Computed values

monoclinic Pb$_6$S$_5$ in C2/m, #12 by DFT-PBEsol => density of states within about 0.4 eV of the Fermi level 0.207 states/eV per atom, shear modulus (Hill average) 19.09 GPa, Young's modulus (Hill average) 50.22 GPa, Poisson's ratio (Hill average) 0.316, longitudinal speed of sound in a polycrystal 2.989 km/s, transverse speed of sound in a polycrystal 1.552 km/s
tetragonal BiCa$_4$Sb$_3$Se$_8$F$_4$ in I4mm, #107 by r2SCAN+D3(BJ) => formation energy -1.9 eV per atom
orthorhombic RuTiGe in Pnma, #62, neutral Ge-on-Ti antisite (Ge$_{\mathrm{Ti}}$), 24-atom cell by DFT (r2SCAN) => density of states within about 0.4 eV of the Fermi level 0.419 states/eV per atom
trigonal SnTe$_2$ in P$\bar{3}$m1, #164 by SG4 => density of states within about 0.4 eV of the Fermi level 0.557 states/eV per atom
hexagonal GaNiPtSc in P6$_3$mc, #186 by DFT-PBEsol => density of states within about 0.2 eV of the Fermi level 0.653 states/eV per atom
tetragonal SnNi$_2$Pd in P4/mmm, #123, In at the Sn position (In$_{\mathrm{Sn}}$), 12.5% In by DFT (r2SCAN) => density of states within about 0.4 eV of the Fermi level 0.805 states/eV per atom
MgCd2Se2Te in P3m1, neutral Te interstitial, 24-atom cell by DFT-PBEsol => computed widest gap near the Fermi level 0.855 eV, computed gap between filled and empty levels 0.855 eV
monoclinic RhPoBr in C2/m, #12, 2D slab, 3 layers by HSE06+D3 => computed smallest direct gap 1.703 eV
tetragonal Ag$_5$Au$_4$ in I4/mmm, #139 by PET-OMat-S (machine-learned potential) => lowest optical phonon at the zone centre (negative if imaginary) 66.93 cm⁻¹
tetragonal InZn$_3$Au$_4$ in P4/mmm, #123, neutral Au vacancy defect (Vac$_{\mathrm{Au}}$), 32-atom cell by DFT (r2SCAN) => density of states within about 0.4 eV of the Fermi level 0.268 states/eV per atom
orthorhombic Mo$_8$TaTi$_3$ in Immm, #71, (001) slab, 4.8 Å film by DFT (r2SCAN) => density of states within about 0.2 eV of the Fermi level 1.377 states/eV per atom
cubic SnBa$_6$GeO$_2$ in Fm$\bar{3}$m, #225 by DFT-PBEsol (remark: doubtful: the cell and its end members may not have kept one structure) => energy of mixing from Ba3SnO and Ba3GeO in the Pm-3m structure 2.119 meV/atom